Computed values

With r2SCAN meta-GGA, we obtain for H on O's site in a stack of amorphous SiO2 between Ru(0001) electrodes with 1.1 more O per nm² (10.3 Å from the electrode's outer plane at interface 1, in the amorphous SiO2, at a site bonded to 2 Si, 10.5×10¹³ per cm²) (remark: one site in one model; another charge is nearly as low) a charge state at the electrode's Fermi level of 0.00 e, a number of Bader electrons that the electrode gains from the defect of 0.00, a Bader charge of the H atom of -0.69 e and a length of the H atom's shortest bond, to Si of 1.45 Å. Calculations on Cl on O's site in a stack of monoclinic HfO2(010) between TiN(001) electrodes (10.3 Å from the electrode's outer plane at interface 1, in the monoclinic HfO2, at a site bonded to 3 Hf, 9.4×10¹³ per cm²) with r2SCAN meta-GGA (remark: one site in one model) yield a charge state at the electrode's Fermi level of 1 e, a number of Bader electrons that the electrode gains from the defect of 0.44, a Bader charge of the Cl atom of -0.69 e and a length of the Cl atom's shortest bond, to Hf of 2.39 Å. With HSE06 hybrid DFT, we obtain for an O vacancy in a stack of amorphous SiO2 sandwiched between W(110) electrodes, with an excess of 1.8 O per nm² (9.8 Å from the electrode's outer plane at interface 2, in the amorphous SiO2, at a site bonded to 2 Si, 8.8×10¹³ per cm²) (remark: one site in one model) a charge state at the electrode's Fermi level of 0.00 e, a number of Bader electrons that the electrode gains from the defect of 0.01 and a shortest distance across the vacancy, Si-Si of 2.35 Å. Calculations on H_i in an amorphous-Al2O3 stack bounded by Mo(110) electrodes, with 6.2 more O atoms per nm² (6.8 Å from the electrode's outer plane at interface 1, in the amorphous Al2O3, 8.9×10¹³ per cm²) with r2SCAN meta-GGA (remark: one site in one model) yield a charge state at the electrode's Fermi level of -1 e, a number of Bader electrons that the electrode gains from the defect of -0.45, a Bader charge of the H atom of -0.75 e and a length of the H atom's shortest bond, to Al of 1.59 Å. Calculations on oxygen vacancy in TiN(001)/a-ZrO2/TiN(001) stack with oxygen content raised by 5.2 atoms per nm² (7.8 Å from the electrode's outer plane at interface 1, in the amorphous ZrO2, at a site bonded to 3 Zr, 8.6×10¹³ per cm²) with r2SCAN meta-GGA (remark: one site in one model; the defect moves or rebonds away from this site; includes another atom's leaving its site) yield a charge state at the electrode's Fermi level of 2 e, a number of Bader electrons that the electrode gains from the defect of 0.65 and a shortest distance across the vacancy, Zr-Zr of 3.15 Å. With r2SCAN meta-GGA, we obtain for interstitial O in an W(110)-electroded amorphous Al2O3 stack with an areal O excess of 6.2 nm⁻² (8.6 Å from the electrode's outer plane at interface 1, in the amorphous Al2O3, 8.8×10¹³ per cm²) (remark: one site in one model) a charge state at the electrode's Fermi level of -2 e, a number of Bader electrons that the electrode gains from the defect of -0.94, a Bader charge of the O atom of -1.70 e and a length of the O atom's shortest bond, to Al of 1.77 Å. Calculations on N on O's site in a stack of amorphous HfO2 and amorphous SiO2 between TiN(001) electrodes with 1.7 more O per nm² (10.5 Å from the electrode's outer plane at interface 1 (with the amorphous HfO2) and 1.7 Å from the boundary between the oxides, in the amorphous HfO2, at a site bonded to 3 Hf, 8.6×10¹³ per cm²) with LAK (remark: one site in one model; the charge is unsure) yield a charge state at the electrode's Fermi level of -1 e. With LAK, we obtain for a V_O in a Ti3AlC(001)-electrode stack of amorphous HfO2 (7.4 Å from the electrode's outer plane at interface 2, in the amorphous HfO2, at a site bonded to 3 Hf, 7.2×10¹³ per cm²) (remark: one site in one model) a charge state at the electrode's Fermi level of 0.00 e and a number of Bader electrons that the electrode gains from the defect of 0.00. Calculations on N-for-O substitution in the TiN(001)/a-Al2O3/TiN(001) stack (excess O: 5.2 nm⁻²) (9.0 Å from the electrode's outer plane at interface 1, in the amorphous Al2O3, at a site bonded to 3 Al, 8.6×10¹³ per cm²) with LAK (remark: one site in one model) yield a charge state at the electrode's Fermi level of 0.00 e, a number of Bader electrons that the electrode gains from the defect of 0.00 and a Bader charge of the N atom of -1.71 e. With r2SCAN meta-GGA, we obtain for substitutional C on the O site in a Mo(110)/monoclinic HfO2(010)/Mo(110) stack with 5.6 excess O atoms per nm² (10.0 Å from the electrode's outer plane at interface 1, in the monoclinic HfO2, at a site bonded to 3 Hf, 9.4×10¹³ per cm²) (remark: one site in one model) a charge state at the electrode's Fermi level of -2 e, a number of Bader electrons that the electrode gains from the defect of -0.75, a Bader charge of the C atom of -1.80 e and a length of the C atom's shortest bond, to Hf of 2 Å. Calculations on La_Si in an amorphous-SiO2 stack between Mo(110) electrodes carrying 1.8×10¹⁴ additional O per cm² (8.7 Å from the electrode's outer plane at interface 1, in the amorphous SiO2, at a site bonded to 4 O, 8.9×10¹³ per cm²) with LAK (remark: one site in one model) yield a charge state at the electrode's Fermi level of -1 e, a number of Bader electrons that the electrode gains from the defect of -0.47 and a Bader charge of the La atom of 2.21 e. With HSE06 hybrid DFT, we obtain for an O vacancy in a stack of orthorhombic Hf0.5Zr0.5O2 between W(001) electrodes (9.0 Å from the electrode's outer plane at interface 2, in the orthorhombic Hf0.5Zr0.5O2, at a site bonded to 1 Hf + 2 Zr, 7.5×10¹³ per cm²) (remark: one site in one model; another charge is nearly as low) a charge state at the electrode's Fermi level of 1 e, a number of Bader electrons that the electrode gains from the defect of 0.24 and a shortest distance across the vacancy, Hf-Zr of 3.64 Å.